Simulation summary

## AuC₃NH₅Cl (P2₁/m), 197Au Mössbauer effect
r2SCAN+rVV10 results
quadrupolar splitting for Au: -6.63 mm/s
main component Vzz of the EFG tensor at Au: -62.5 ×10²¹ V/m²
(Vxx − Vyy)/Vzz at the Au site: 0.01

## CaLaAuTe₃ (Cmcm)
r2SCAN+rVV10 results
main component Vzz of the EFG tensor at Au: 7.41 ×10²¹ V/m²
(Vxx − Vyy)/Vzz at the Au site: 0.98
magnitude of CQ(Au): 97.9 MHz
highest ν_NQR(Au): 56.2 MHz

## Ti₆MoFe₅ (Cmmm)
r2SCAN + SOC results
anisotropy constant K: 0.027 MJ/m³
magnetic anisotropy energy (MAE): 0.0056 meV per magnetic atom

## Ca2CoSi (R3m)
r2SCAN + SOC results
anisotropy constant K: 0.035 MJ/m³
magnetic anisotropy energy (MAE): 0.022 meV per magnetic atom

## Cu2HgO4 (I41/a), interstitial Cu, in equilibrium with the phases into which the crystal would decompose
r2SCAN with HSE06 band edges results
remark: further charges may be stable
energy of formation for net charge +2 with the electron chemical potential at the VBM: -0.17 eV
energy of formation for net charge +1 with the electron chemical potential at the VBM: 0.73 eV

## In₂Ti₂O₇ (C2/m), substitutional Al on the Ti site (Al_Ti)
r2SCAN with HSE06 band edges results
(2+/+) CTL above the VBM: 0.96 eV

## Sr₃(BO₃)As (P6₃/mmc), CB electrons
HSE06 + SOC results
thermoelectric power (TEP) at 300 K with doping of 1e+21 per cubic centimetre: -45 uV/K

## Ba₄RhAuZn₂ (P-6m2)
r2SCAN+rVV10 results
main component Vzz of the EFG tensor at Au: 26.2 ×10²¹ V/m²
(Vxx − Vyy)/Vzz at the Au site: 0.00
magnitude of CQ(Au): 346 MHz
highest ν_NQR(Au): 173 MHz

## SrLaAuS₃ (Cmcm)
r2SCAN + SOC results
undoped a-axis Seebeck coefficient at 900 K: -693 uV/K
undoped thermopower at 900 K with ∇T along b: -812 uV/K
c-axis Seebeck coefficient αc (undoped, T = 900 K): -732 uV/K

## Cu₂CdSnSe₃S (Cm)
r²SCAN results
r.m.s. amplitude of vibration of tin parallel to the a axis at 298 K: 0.103 Å
RMS atomic displacement (Sn, b axis, 298 K): 0.102 Å
rms displacement of Sn along c at 298 K: 0.099 Å
r.m.s. amplitude of vibration of selenium parallel to the a axis at 298 K: 0.111 Å
RMS atomic displacement (Se, b axis, 298 K): 0.107 Å
rms displacement of Se along c at 298 K: 0.109 Å

## BaAu4Zn2 (I4/mmm)
r²SCAN results
main component Vzz of the EFG tensor at Au: 15.6 ×10²¹ V/m²
(Vxx − Vyy)/Vzz at the Au site: 0.43

## FrYMnSe3 (Cmcm)
r2SCAN + SOC results
orbital moment μL of Mn for spins parallel to [0.05 1 0]: 0.020 μB
orbital magnetic moment of manganese with spins along [1 0 0]: 0.018 μB

## YZr4O9 (P1)
GW (G₀W₀@r2SCAN) results
calculated Eg (direct): 1.09 eV
calculated band gap with SOC: 0.98 eV
magnitude of the valence-band-edge exchange splitting: 4.56 eV

## CuMgVO₄ (Cmcm), substitutional Fe on the Mg site (Fe_Mg), in the growth that favours it most
r2SCAN with HSE06 band edges results
energy of formation for net charge +1 with the electron chemical potential at the VBM: -0.67 eV
energy of formation for net charge 0 with the electron chemical potential at the VBM: 0.55 eV

## Mg₄Ir₂In₅ (P2/m), 193Ir Mössbauer effect
r²SCAN results
quadrupolar splitting for Ir: -0.80 mm/s
main component Vzz of the EFG tensor at Ir: -5.09 ×10²¹ V/m²
(Vxx − Vyy)/Vzz at the Ir site: 0.36

## LaAgAu (Pmma)
r²SCAN results
main component Vzz of the EFG tensor at Au: 33.7 ×10²¹ V/m²
(Vxx − Vyy)/Vzz at the Au site: 0.04
magnitude of CQ(Au): 445 MHz
highest ν_NQR(Au): 223 MHz

## LaMn₂Ni₃ (P6/mmm)
r2SCAN + SOC results
La orbital moment for magnetization along the c axis: -0.018 μB
Mn orbital moment for magnetization along the c axis: -0.002 μB
orbital moment of La for a-axis magnetisation: -0.010 μB
orbital moment of Mn for a-axis magnetisation: 0.009 μB

## Se₀.₃₇Sb₀.₃₄S₀.₂₉ glass
r2SCAN with HSE06's shift results
calculated optical gap E_opt from Tauc extrapolation: 1.629 eV
RI at 1550 nm: 2.871

## K₂HgSn (Cmcm)
r²SCAN results
magnitude of CQ(Hg): 558 MHz
highest ν_NQR(Hg): 282 MHz

## IrCuGe₄ (I4/mcm), 193Ir Mössbauer effect
r²SCAN results
quadrupolar splitting for Ir: -0.11 mm/s
main component Vzz of the EFG tensor at Ir: -0.72 ×10²¹ V/m²
(Vxx − Vyy)/Vzz at the Ir site: 0.00

## Ta₂PdS₆ (C2/m), p-type conduction
r2SCAN + SOC results
remark: The undoped crystal's own electrons and holes change the coefficient by 10 μV/K or more up to 10²⁰ per cm³ at 300 K, up to 10²⁰ at 600 K and up to 10²⁰ at 900 K, and the second set's often at heavier doping and lower temperature too. Those values, of which some even have their sign reversed, hang on the overlap, and on giving electrons and holes the same relaxation time. r2SCAN can close a real gap. HSE06 gives these bands a gap of 0.32 eV
thermoelectric power (TEP) at 600 K with doping of 1e+19 per cubic centimetre: -5 uV/K

## Na₂PtSe₂ (Cmc2₁), substitutional Fe on the Pt site (Fe_Pt)
HSE06 results
(+/0) CTL above the VBM: 0.15 eV
(+/0) CTL below the CBM: 1.67 eV

## Fe₆AlSi (P4/mmm)
r2SCAN + SOC results
Al orbital moment for magnetization along the c axis: -0.002 μB
Si orbital moment for magnetization along the c axis: -0.003 μB
orbital moment of Al for a-axis magnetisation: -0.001 μB
orbital moment of Si for a-axis magnetisation: -0.003 μB

## tetragonal AgYTe₂ (001) on a trigonal germanium dioxide (10-11) substrate
r2SCAN+rVV10 with HSE06 band edges results
remark: this method missed its lab check
CBO (AgYTe₂ relative to GeO₂): -0.15 eV